Computed values

Q: What does PBEsol give for InAl4LiS4Se4 in P-42m?
A: The excess enthalpy over a mechanical mixture of P-42m LiIn5S4Se4 and P-42m LiAl5S4Se4 is -10.66 meV per atom.

Q: What does PBEsol give for In2Al3LiS4Se4 in P-4?
A: The excess enthalpy over a mechanical mixture of P-42m LiIn5S4Se4 and P-42m LiAl5S4Se4 is 4.045 meV per atom.